Compound; Case; Functional; Remark; Result
the reaction MoO(OH)I2* → MoO2I2* + H* on Mo(111); -; r2SCAN+rVV10//rev-vdW-DF2; "the same calculation in rev-vdW-DF2 missed its lab check; the barrier may be far too high, as the path may not begin at the reactant's lowest pose"; activation barrier from the adsorbed reactant 2.00 eV
*MoCl₅ → *MoCl₄ + *Cl on Mo₅Si₃(110) (Si-terminated); -; r2SCAN+rVV10//rev-vdW-DF2; "the same calculation in rev-vdW-DF2 missed its lab check; it probably has a faster way to split"; "activation barrier from the adsorbed reactant 0.13 eV; energy of the transition state relative to the gas-phase reactant -3.99 eV"
splitting of SiI₃CH₂CHCH₂* into CH₂CHCH₂* and SiI₃* on the CoSi₂(111) surface with silicon as the outermost layer; -; optB88-vdW//rev-vdW-DF2; the same calculation in rev-vdW-DF2 missed its lab check; "activation barrier from the adsorbed reactant 1.12 eV; energy of the transition state relative to the gas-phase reactant 0.23 eV"
reaction MoCp2(NH)* → MoCp(NH)* + (Cp)* on Mo/N-terminated β-Mo2N(001); -; RPBE//rev-vdW-DF2; "the program warned about an electronic state; the barrier may be far too high, as the path may not begin at the reactant's lowest pose"; activation barrier from the adsorbed reactant 0.62 eV
CHNH₂* ⟶ CHNH* + H* dissociation on the mixed Ru/Si-terminated (110) facet of RuSi (CsCl type); -; r2SCAN+rVV10//rev-vdW-DF2; the same calculation in rev-vdW-DF2 missed its lab check; activation barrier from the adsorbed reactant 1.25 eV
reaction Cu(acac)2* → Cu(CH3C(O)CHC(CH2)O)(acac)* + H* on Al-terminated θ-CuAl2(001) precovered with 2.7 CH3CH(CH2)CH3 per nm²; 1.83 nm² cell, acac: acetylacetonate; RPBE//rev-vdW-DF2; "the surface itself rearranges; it may split as it lands; the search may have missed a lower arrangement of the layer"; activation barrier from the adsorbed reactant 1.16 eV
the reaction Al(iPr-amd)(C2H5)* → Al(iPr-amd)* + C2H5* on Al/Ni-terminated NiAl(110); iPr-amd: N,N'-diisopropylacetamidinate; optB88-vdW//rev-vdW-DF2; the same calculation in rev-vdW-DF2 missed its lab check; activation barrier from the adsorbed reactant 0.70 eV
elementary step CHCHCHCHCH* + * → CHCHCHCHC* + H* on Ir(111); -; RPBE//rev-vdW-DF2; -; activation barrier from the adsorbed reactant 0.36 eV
splitting of an adsorbed C₂H₂ molecule into 2 CH adspecies on Al/Rh-terminated RhAl(110); -; r2SCAN+rVV10//rev-vdW-DF2; the same calculation in rev-vdW-DF2 missed its lab check; "activation barrier from the adsorbed reactant 2.14 eV; energy of the transition state relative to the gas-phase reactant -0.53 eV"
reaction TiI* → Ti* + I* on Si/Ti-terminated C54-TiSi2(131) (axes a < b < c); -; r2SCAN+rVV10//rev-vdW-DF2; "the same calculation in rev-vdW-DF2 missed its lab check; the top lies below the separated reactants or products"; activation barrier from the adsorbed reactant 0.76 eV
CNH₂_ad → CNH_ad + H_ad on δ-Ni₂Si (100) (Ni-terminated, axes b < a < c); -; r2SCAN+rVV10//rev-vdW-DF2; the same calculation in rev-vdW-DF2 missed its lab check; activation barrier from the adsorbed reactant 1.28 eV
the reaction N(CH3)2* → CH3NCH2* + H* on W(110); -; optB88-vdW//rev-vdW-DF2; the same calculation in rev-vdW-DF2 missed its lab check; activation barrier from the adsorbed reactant 0.57 eV
isomerization of the cyclic adsorbate cyclo[CCCH₂CH₂CCCHCH]* to ring-opened CCH₂CH₂CCCHCHC* on Ru(0001); -; r2SCAN+rVV10//rev-vdW-DF2; the same calculation in rev-vdW-DF2 missed its lab check; activation barrier from the adsorbed reactant 0.48 eV
dissociation of adsorbed CH₃C(O)₂CHC(CH₃)O into adsorbed acetylacetonate and adsorbed O on Ni(111); acac: acetylacetonate; r2SCAN+rVV10//rev-vdW-DF2; the same calculation in rev-vdW-DF2 missed its lab check; activation barrier from the adsorbed reactant 0.14 eV
the reaction Al(EtCp)I2* → AlI2* + (EtCp)* on Al/Ir-terminated IrAl(110); -; rev-vdW-DF2; "this method missed its lab check; the barrier may be too low, as DFT didn't follow the whole path; the barrier may be far too high, as the path may not begin at the reactant's lowest pose"; "activation barrier from the adsorbed reactant 0.91 eV; energy of the transition state relative to the gas-phase reactant -2.75 eV"
dissociation of adsorbed Si₃H₈ to adsorbed SiH₃SiH₂SiH₂ and H on Sc/Si-terminated ScSi(010) (unit cell with c < a < b); -; rev-vdW-DF2; "this method missed its lab check; it probably has a faster way to split"; "activation barrier from the adsorbed reactant 0.09 eV; energy of the transition state relative to the gas-phase reactant -2.18 eV"
elementary step CCHCHCHCHC_ad → 2 CHCHC_ad on Si-terminated Mo₃Si(110); -; rev-vdW-DF2; this method missed its lab check; activation barrier from the adsorbed reactant 1.14 eV
elementary step CNH₂* → CNH* + H* at the N/Ti-terminated (100) surface of TiN; -; r2SCAN+rVV10//rev-vdW-DF2; the same calculation in rev-vdW-DF2 missed its lab check; activation barrier from the adsorbed reactant 0.86 eV
the reaction Mo(N(CH3)2)* → Mo(CH3NCH2)* + H* on Si-terminated hexagonal MoSi2(10-11); -; optB88-vdW//rev-vdW-DF2; "the same calculation in rev-vdW-DF2 missed its lab check; the surface itself rearranges; the barrier may be too low, as DFT didn't follow the whole path"; activation barrier from the adsorbed reactant 0.81 eV
cleavage of cyclo[CH(SiCl₃)CHCHCHCH]* to C5H5* and SiCl₃* over Si-terminated RhSi(011) (MnP-type cell with b < a < c); -; r2SCAN+rVV10//rev-vdW-DF2; the same calculation in rev-vdW-DF2 missed its lab check; "activation barrier from the adsorbed reactant 1.97 eV; energy of the transition state relative to the gas-phase reactant 0.01 eV"
the reaction AlF3* → AlF2* + F* on Rh(211); -; RPBE//rev-vdW-DF2; -; "activation barrier from the adsorbed reactant 0.67 eV; energy of the transition state relative to the gas-phase reactant -0.21 eV"
the reaction SiCl2CH3* → CH3* + SiCl2* on Si-terminated tetragonal WSi2(112); -; rev-vdW-DF2; "this method missed its lab check; only an estimate, as no saddle converged"; activation barrier from the adsorbed reactant 0.98 eV
reaction Al(CH3CH(CH3)O)(N(CH3)2)2* → Al(N(CH3)2)2* + CH3CH(CH3)O* on Al-terminated γ-TiAl(110); -; r2SCAN+rVV10//rev-vdW-DF2; "the same calculation in rev-vdW-DF2 missed its lab check; the slab's lower magnetic state isn't used"; "activation barrier from the adsorbed reactant 0.87 eV; energy of the transition state relative to the gas-phase reactant -2.49 eV"
loss of C₂H₅ from Al(N(CH₃)₂)(C₂H₅)* to give Al(N(CH₃)₂)* and C₂H₅* on the Al-terminated (110) surface of Al₃Ta; -; rev-vdW-DF2; "this method missed its lab check; the saddle has no imaginary mode on a rigid slab"; activation barrier from the adsorbed reactant 1.03 eV